PBEsol on HSE06 geometries run on diamond cubic elemental silicon, Ni–Al complex (Niᵢ–Al(Si)), charge 0, spin 1/2, about Cs symmetry, nucleus: Si with 4 Si at 2.34 to 2.45 Å and 1 Ni at 2.38 Å, 2.38 Å from the atom with the most spin, mean of 2 alike (remark: the isotropic part lacks core polarization) finished: isotropic ²⁹Si hyperfine coupling a = 5.11 MHz, axial ²⁹Si hyperfine coupling b (A∥ = a + 2b) = 0.93 MHz
PBEsol on HSE06 geometries run on α-quartz silicon dioxide [#154], O–O complex (Oᵢ–Oᵢ), charge +1, spin 1/2, about C2 symmetry, nucleus: Si with 4 O at 1.60 to 1.64 Å, 2.75 Å from the atom with the most spin, mean of 2 alike (remark: the isotropic part lacks core polarization) finished: isotropic ²⁹Si hyperfine coupling a = -0.25 MHz, axial ²⁹Si hyperfine coupling b (A∥ = a + 2b) = -0.53 MHz
PBEsol on HSE06 geometries run on beta-trisilicon tetranitride, P substituting for N (P(N)), charge -1, spin 1/2, on the N site with 3 Si at a mean 1.74 Å, about C1 symmetry, nucleus: Si with 4 N at 1.71 to 1.73 Å, 4.77 Å from the atom with the most spin (remark: this charge is never the stable one; the isotropic part lacks core polarization) finished: isotropic ²⁹Si hyperfine coupling a = -85.2 MHz, axial ²⁹Si hyperfine coupling b (A∥ = a + 2b) = -3.41 MHz
HSE06 run on 4H-carborundum [#186], vacancy–F complex (V(Si)–F(C)), 4H polytype, charge +2, spin 3/2, on the hexagonal site of Si and the quasi-cubic site of C, about Cs symmetry, nucleus: Si with 4 C at 1.84 to 1.89 Å, 1.84 Å from the atom with the most spin, mean of 4 alike (remark: a state with opposed spins is lower; not HSE06's ground state; the isotropic part lacks core polarization) finished: isotropic ²⁹Si hyperfine coupling a = 11.0 MHz, axial ²⁹Si hyperfine coupling b (A∥ = a + 2b) = 0.23 MHz
PBEsol on HSE06 geometries run on sinoite (disilicon dinitride oxide), silicon–nitrogen divacancy (V(Si)–V(N)), charge 0, spin 1/2, about C1 symmetry, nucleus: Si with 2 O at 1.64 to 1.66 Å and 2 N at 1.76 to 1.80 Å, part of the defect, 3.3 Å from the atom with the most spin (remark: the isotropic part lacks core polarization) finished: isotropic ²⁹Si hyperfine coupling a = 0.39 MHz, axial ²⁹Si hyperfine coupling b (A∥ = a + 2b) = -0.31 MHz
r²SCAN on HSE06 geometries run on zinc-blende GeSi [#216], Si vacancy (V(Si)), an ordered alloy, charge -1, spin 3/2, about Td symmetry, nucleus: Si with 4 Ge at 2.40 to 2.41 Å, 6.17 Å from the atom with the most spin, mean of 12 alike (remark: the isotropic part lacks core polarization) finished: isotropic ²⁹Si hyperfine coupling a = -4.30 MHz, axial ²⁹Si hyperfine coupling b (A∥ = a + 2b) = -0.76 MHz